{"formula": "SiO2", "sg": "Pna2_1", "case": "(010) surface, slab thickness = 10.6 Å", "xc": "PBE", "computed bandgap [eV]": 3.8, "experimental value": "bulk SiO2 (phase not stated): band gap 9.0 eV (indirect)"}
{"formula": "LiZn", "case": "film with its surfaces parallel to the (111) planes, approximately 14 Å thick, with Al on the outermost Zn sites", "xc": "PBEsol", "computed bandgap [eV]": 0.0}